Calculated properties

A neutral Mo vacancy in Ti₄Mo₅Al₂₃ [#123] was studied in r²SCAN, where its change of the net moment by a vacancy equals 0.39 μB. Within HSE, La₂O₂(O₂) [#12] is found to have a theoretical band gap of 5.29 eV. Ba3W2O9 [R-3c] was studied in G0W0@r2SCAN, where its theoretical band gap by G0W0 equals 5.64 eV. Within r²SCAN, the (110) surface of LaCoGe₃ [#107] (nonmagnetic calculation) is found to have a work function of 3.89 eV. Ba₂₀O₁₉(O₂) [#87] was studied in r²SCAN, where its shear modulus equals 37 GPa and its Young's modulus equals 94 GPa. Within r²SCAN, the (221) surface of Pd₂In₃Sn [#224] is found to have a surface energy of 0.86 J/m². The (331) surface of C15 ZrW₂ was studied in r²SCAN, where its surface energy equals 3.26 J/m². Ca₄Ni₃O₁₀ [#12] was studied in HSE, where its theoretical least direct gap equals 2.72 eV. Within r2SCAN+rVV10, Li4MgCdAs2Te [P3m1] is found to have a formation energy of -0.86 eV per atom. The (110) surface of CaGaN [#129] was studied in r²SCAN, where its work function equals 3.35 eV. Within r²SCAN, La15TcO16Se4S8 [Pmm2] is found to have a formation energy of -2.98 eV per atom. K₂Sc₆Te₉ [#164] was studied in r2SCAN+rVV10 (remark: the magnetic order is undecided), where its magnetic moment equals 0.01 μB per atom. Within r2SCAN+U, Ca₂AgCu₆Pt₇O₂₄ [#2] is found to have a density of 9.11 g/cm³, an energy above competing phases of 43 meV/atom and a states at Fermi level of 0.17 per eV per atom. high-temperature Na₂Ti₃Cl₈ was studied in r2SCAN+U, where its bulk modulus equals 25 GPa. A neutral O vacancy in TlSc₃O₆ [#206] (oxygen chemical potential at its upper limit) was studied in r²SCAN, where its formation energy equals 3.34 eV. Within r²SCAN, Mg₃MoO₆ [#148] is found to have a magnetic moment of 0.00 μB per atom. Within r²SCAN, ordered CdGe₀.₅Si₀.₅As₀.₅P₁.₅ [#1] is found to have a volume of 22.5 Å³ per atom. The (0001) surface of SbSeBr [P-3m1] was studied in the study of adsorption in HSE06 (starting from r2SCAN+D4's structures), where its adsorption energy of H2O by HSE06 equals -0.04 eV. Within r²SCAN, half-Heusler ZrNiBi is found to have a theoretical band gap of 0.00 eV. alpha-PbO [#129] was studied in r2SCAN+rVV10, where its formation energy equals -1.27 eV per atom. Measurements on PbO (P4/nmm) find a formation enthalpy of -219.1 kJ/mol (red tetragonal). Within r²SCAN, the (001) surface of ordered Ge₀.₂₅Si₀.₇₅O₂ [#9] (remark: may be polar) is found to have a surface energy of 1.79 J/m². The (211) surface of SrGa₂S₄ [#70] was studied in r²SCAN, where its ionization energy equals 5.64 eV. C54 TiGe₂ was studied in r2SCAN+rVV10, where its bulk modulus equals 126 GPa. Within r²SCAN, the (110) surface of CuAl₂PN₄ [#121] is found to have a surface energy of 2.34 J/m².